First-principles data

* GaInBAs3 (Imm2), Al atom occupying an In lattice site, on 1 of 5 sublattice sites: HSE calculated largest gap near EF 0.898 eV, calculated energy separation between the highest filled and lowest empty states 0.898 eV
* Pb2Zr3O8 (C2/m): vdW-DF3-opt1 hole effective mass mh* harmonically averaged over directions 0.799 m_e
* intermetallic SrPtAuSn2 (P4/nmm), (100) facet, film thickness 4.7 Å: r²SCAN DOS within ~0.2 eV of EF 0.474 states/eV per atom
* ZrV2Ga4 (I4/mmm), (101) surface, 8.0 Å film: HSE calculated E_gap 0.0 eV
* intermetallic Mg5Rh6Sn (Cmmm): r²SCAN calculated E_gap 0.0 eV
* SnGe7SeTe7 (P1): GGA-PBEsol calculated energy separation between the highest filled and lowest empty states 0.021 eV
* Hg5Zn3Te8 (P1), neutral Te vacancy (site 4 of 8), 32-atom cell: r²SCAN calculated largest gap near EF 0.675 eV, calculated energy separation between the highest filled and lowest empty states 0.675 eV
* intermetallic Ti2AgCu3 (P3m1), (11-20) facet, film thickness 4.0 Å: vdW-DF2 (remark: doubtful: it includes the strain energy of another functional's geometry) specific surface energy 0.9 J/m2
* intermetallic Hf12ZrAl3 (P4/mmm), neutral missing Hf atom (site 1 of 5), pure-element reservoirs, 32-atom supercell: rMS-RPBEl (remark: doubtful: it includes the strain energy of another functional's geometry) ΔEf 2.3 eV
* NbCl3I (C2/m), Te substituting for Cl (2-fold site), 1 in 18: DFT-LDA cell spin magnetic moment 0.998 μ_B, largest local spin magnetic moment μ_spin 0.330 μ_B
* GeSeTe (P3m1): rMS-RPBEl (remark: doubtful: it includes the strain energy of another functional's geometry) formation energy 0.0 eV per atom
* MoCo3Si5 (I-4m2), neutral Si-on-Co antisite (next to 8 Si), 36-atom cell, from the pure elements: DFT-LDA (remark: doubtful: it includes the strain energy of another functional's geometry) ΔEf 2.3 eV